Q: What does r²SCAN shifted to the HSE06 gap + SOC give for K2U2O7 (space group P21/c, No. 14)?
A: The refractive index at 589 nm (along b) is 1.94, the refractive index at 589 nm (nearly perpendicular to the bc plane) is 1.97 and the refractive index at 589 nm (at 5° from c) is 1.99.

Q: What does r2SCAN meta-GGA give for Sc6Pt5Ge (space group P2/m, No. 10)?
A: The colour CIELAB (L*) is 72, the colour CIELAB (a*) is 7, the colour CIELAB (b*) is 19 and the colour CIELAB (C*) is 20.